Computed values

Hf2Ti3Rh (space group R-3m) | DFT (r2SCAN) | shear modulus: 52.1 GPa | Young's modulus: 139 GPa | Poisson ratio: 0.33 | density: 9.30 g/cm³ | hydrostatic bulk modulus: 137 GPa | universal anisotropy index: 0.27
Y2Ti3O9 (space group Pnma) | DFT (r2SCAN) | shear modulus: 101 GPa | Young's modulus: 256 GPa | Poisson ratio: 0.27 | density: 4.71 g/cm³ | hydrostatic bulk modulus: 184 GPa | universal anisotropy index: 0.12